TaPt2SSe5 in #156
functional: mTASK
density of states N(E) averaged over approximately EF ± 0.4 eV: 0.189 states/eV per atom

Zr2BiO2 in I4/mmm, neutral Zr-on-Bi antisite, 25-atom cell
functional: r²SCAN
density of states N(E) averaged over approximately EF ± 0.4 eV: 0.413 states/eV per atom

Hf5Ru4Zn in P4/mmm
functional: MACE-MPA-0 (machine-learned potential)
lowest zone-center optical phonon frequency (negative if imaginary): 41.65 cm⁻¹

In2Al5P3As4 in #1, neutral indium monovacancy (next to 1 As and 3 P), 42-atom cell
functional: MVS
total spin moment per cell: 1.054 μB
largest single-site spin moment (m_max): 0.353 μB